First-principles data

formula	space group	system	functional	work function Φ [eV]
Ag3 Li3 Sn1(0001) slab	#176	-	r2SCAN+rVV10	3.9
Al3 Ta1 Ti4(411) slab	#140	-	r²SCAN	4.1
ordered Ta0.2Nb0.8C(010) slab	#71	-	r²SCAN	3.6
Mg1 Pd2 Sn2(011) slab	#59	-	r²SCAN	3.9
Ag6 Al3 Mg1(010) slab	#11	-	r²SCAN	4.4
Au7 Ba12 Mg1(10-11) slab	#148	-	r²SCAN	2.3
Ge2 Ta1 Ti2(221) slab	#127	-	r²SCAN	4.2
keithconnite (Pd20Te7)	-	(01-12) surface plane	r2SCAN+rVV10	4.8